| Compound | Case | Functional | Remark | Result |
|---|---|---|---|---|
| amorphous InGaZnO₄ | O atom (bonded to 2 Ga and 1 Zn; 3.88 Å from the defect) at an O vacancy holding one H (charge -1; as H on metal; the missing O was bonded to 2 In and 1 Zn; nearest metals In at 2.0 Å, In at 2.1 Å, Zn at 2.4 Å, Ga at 2.8 Å and Ga at 2.9 Å) | LAK on r²SCAN geometries | such values missed their lab check; a learned potential made the glass; metals trap two of the electrons, and in HSE06 such forms are almost never as stable as charge +1 | NQCC C_Q for ¹⁷O 3.85 MHz |
| α-cristobalite SiO2(101) with 4.9 single silanols per nm² | Ti atom (bonded to 4 F, and to 2 O of the surface) of intact adsorbed TiF4, coverage 0.61 per nm² | PBEsol ΔSCF on r²SCAN+rVV10 geometries | not checked against measurements; less sure, as electrons probably drifted into a level that the hole pulls down; less sure for a transition metal in a compound | Ti 2p3/2 core-level shift with respect to Ti bound to 4 F atoms in gaseous TiF₄ -1.55 eV |